{"compound": "PtNiAl2", "space_group": "P4/mmm", "system": "P4/mmm order with 33% unlike pairs", "method": "r2SCAN", "remark": "doubtful", "ΔE relative to the Fm-3m configuration [meV per atom]": 28.55}
{"compound": "Ga1 Ru2 V1", "space_group": "P4/mmm", "method": "BLYP", "remark": "doubtful: it includes the strain energy of another functional's geometry", "ΔE relative to the Fm-3m configuration [meV per atom]": 43.85}
{"compound": "Sr2AlNbO6 (strontium aluminum niobate)", "space_group": "P4/mmm", "system": "P4/mmm-type order, 33% pairs of dissimilar atoms", "method": "MACE-MPA-0 (machine-learned potential)", "ΔE relative to the Fm-3m configuration [meV per atom]": 54.56}
{"compound": "Au1 In1 Ni2", "space_group": "P4/mmm", "method": "PET-OMat-S (machine-learned potential)", "ΔE relative to the Fm-3m configuration [meV per atom]": 45.58}
{"compound": "Al1 Ir2 Zn1", "space_group": "P42/mmc", "method": "PBEsol", "ΔE relative to the Fm-3m configuration [meV per atom]": 4.345}
{"compound": "Co2 Ga1 Hf1", "space_group": "P42/mmc", "method": "PBEsol", "ΔE relative to the Fm-3m configuration [meV per atom]": 131.2}
{"compound": "RhCoAl2", "space_group": "P4/mmm", "system": "P4/mmm order with 33% unlike pairs", "method": "RPA@r²SCAN", "remark": "doubtful: it includes the strain energy of another functional's geometry", "ΔE relative to the Fm-3m configuration [meV per atom]": -37.74}
{"compound": "Ag1 Bi1 Sr2", "space_group": "Pm-3m", "method": "WC", "remark": "doubtful: it includes the strain energy of another functional's geometry", "ΔE relative to the Fm-3m configuration [meV per atom]": 78.50}
{"compound": "Cl6 Cs2 K1 Tb1", "space_group": "P4/mmm", "system": "P4/mmm-type order, 67% pairs of dissimilar atoms", "method": "PBEsol", "remark": "doubtful", "ΔE relative to the Fm-3m configuration [meV per atom]": 48.33}
{"compound": "Hf1 Ir2 Sc1", "space_group": "P4/mmm", "method": "MS-B86bl", "remark": "doubtful: it includes the strain energy of another functional's geometry", "ΔE relative to the Fm-3m configuration [meV per atom]": 1.243}
{"compound": "Cl6 Cs2 Hg1 Pb1", "space_group": "P4/mmm", "system": "P4/mmm-type order, 33% pairs of dissimilar atoms", "method": "r²SCAN0", "remark": "doubtful: it includes the strain energy of another functional's geometry", "ΔE relative to the Fm-3m configuration [meV per atom]": 0.898}
{"compound": "Ag1 Co2 Nb1", "space_group": "P4/mmm", "system": "P4/mmm-type order, 67% pairs of dissimilar atoms", "method": "AM05", "remark": "doubtful: it includes the strain energy of another functional's geometry", "ΔE relative to the Fm-3m configuration [meV per atom]": -2.695}
{"compound": "Au1 Ru1 Sc2", "space_group": "Pm-3m", "method": "r2SCAN", "remark": "doubtful", "ΔE relative to the Fm-3m configuration [meV per atom]": -55.89}
{"compound": "RhPdIn2", "space_group": "Pm-3m", "method": "PBEsol", "remark": "doubtful", "ΔE relative to the Fm-3m configuration [meV per atom]": -10.80}
{"compound": "Au1 Ba2 O6 Y1", "space_group": "P4/mmm", "system": "P4/mmm-type order, 67% pairs of dissimilar atoms", "method": "r2SCAN", "ΔE relative to the Fm-3m configuration [meV per atom]": 89.92}
{"compound": "Fe1 In1 Rh2", "space_group": "P4/mmm", "system": "P4/mmm-type order, 67% pairs of dissimilar atoms", "method": "RPA@PBEsol", "remark": "doubtful: it includes the strain energy of another functional's geometry", "ΔE relative to the Fm-3m configuration [meV per atom]": 44.29}
{"compound": "F6 Mo1 V1", "space_group": "P4/mmm", "system": "P4/mmm-type order, 67% pairs of dissimilar atoms", "method": "N12", "remark": "doubtful: it includes the strain energy of another functional's geometry", "ΔE relative to the Fm-3m configuration [meV per atom]": 60.28}
{"compound": "Ge1 Ni6 Si1", "space_group": "P4/mmm", "system": "P4/mmm-type order, 67% pairs of dissimilar atoms", "method": "mBEEF", "remark": "doubtful: it includes the strain energy of another functional's geometry", "ΔE relative to the Fm-3m configuration [meV per atom]": -4.918}
{"compound": "Ca6SnSiO2", "space_group": "P4/mmm", "system": "P4/mmm order with 67% unlike pairs", "method": "mBEEF", "ΔE relative to the Fm-3m configuration [meV per atom]": -2.297}
{"compound": "ZrPt2In", "space_group": "P4/mmm", "method": "HSE06", "remark": "doubtful: it includes the strain energy of another functional's geometry", "ΔE relative to the Fm-3m configuration [meV per atom]": 175.7}
{"compound": "Ba2 O6 Ru1 Ti1", "space_group": "P4/mmm", "system": "P4/mmm-type order, 33% pairs of dissimilar atoms", "method": "HSE06", "remark": "doubtful: it includes the strain energy of another functional's geometry", "ΔE relative to the Fm-3m configuration [meV per atom]": 72.53}
{"compound": "Hf1 O6 Pb2 Ti1", "space_group": "P4/mmm", "system": "P4/mmm-type order, 33% pairs of dissimilar atoms", "method": "PBEsol", "ΔE relative to the Fm-3m configuration [meV per atom]": 15.64}
{"compound": "Cu1 Pt6 Sb1", "space_group": "P4/mmm", "system": "P4/mmm-type order, 67% pairs of dissimilar atoms", "method": "rev-vdW-DF2", "remark": "doubtful: it includes the strain energy of another functional's geometry", "ΔE relative to the Fm-3m configuration [meV per atom]": -19.29}
{"compound": "Ag2 Ce1 In1", "space_group": "P42/mmc", "method": "r2SCAN", "remark": "doubtful: it includes the strain energy of another functional's geometry", "ΔE relative to the Fm-3m configuration [meV per atom]": 236.1}